{"compound": "cobalt", "space_group": "No. 225", "system": "solute Sn on the (111) surface, unreconstructed vicinal (332) surface, close-packed B-type steps (triangular microfacet), terrace width 11.3 Å, Sn adatom in an fcc hollow site on the terrace, one per 7.3 Å of step length", "method": "r2SCAN+rVV10 on rescaled PBEsol geometries", "magnetic moment of Sn [μB]": 0.2}